First-principles data

compound; system; functional; remark; decadic logarithm of the rate constant for release of the gaseous product from the surface in s⁻¹ at 250 °C
amorphous SiO2 film surface with an areal OH density of 4.1/nm²; reaction O-H* + Ge2H6 → O-GeH2(GeH3)* + H2, 1.45 nm² slab cell, gas phase at 10 Pa; transition-state theory on rev-vdW-DF2//r2SCAN+rVV10; "not checked against measurements; one patch of a glass that a learned potential made; the slab has a lower form"; 12.7